Simulation summary

transition-state theory on r²SCAN+rVV10 run on bare ruthenium(0001), reaction Hf(NMe2)4 → C8H23HfN4* + H* (by C-H scission; Hf(NMe2)4 = tetrakis(dimethylamido)hafnium) at a full inhibitor layer of butylphosphonic acid (bound by BuPO3H2 → PC4H10O3* + ½ H2; 5.7 per nm²), less one molecule per cell,, 1.57 nm² surface unit cell, gas-phase pressure of 10 Pa (remark: not checked against measurements; from a constrained structure, not a true saddle; the reference layer relaxed to a lower form; with estimated vibrations) finished: log10 of the forward prefactor in s⁻¹ at 250 °C, with the adsorbed state as the initial state = 8.6, log10 of the rate constant from the adsorbed state in s⁻¹ at 250 °C = -28.2